Calculated properties

With r²SCAN+SOC, we obtain for the (110) face of Au<sub>5</sub>ScY<sub>4</sub> (space group P4/mmm) (9.9-Å-thick slab) (remark: doubtful: it includes the strain energy of another functional's geometry) a surface formation energy of 1.1 J/m².